DFT results

r2SCAN meta-GGA gives an O atom (bonded to 3 In; 3.84 Å from the defect) at interstitial H (charge +1; as a hydroxyl; nearest metals Ga at 2.3 Å, In at 2.5 Å, Ga at 2.5 Å, Zn at 2.6 Å and Ga at 2.7 Å) in amorphous InGaZnO4 (cooled at 270 K/ps) (remark: not checked against measurements; a learned potential made the glass; without the cell's charged background, about 0.2 eV higher per unit of positive charge; with the core hole its sign may differ) an initial-state oxygen 1s core-electron binding energy minus its mean value in the film without defects of -0.11 eV and a change in the atom's initial-state O 1s binding energy on introducing the defect of 0.16 eV.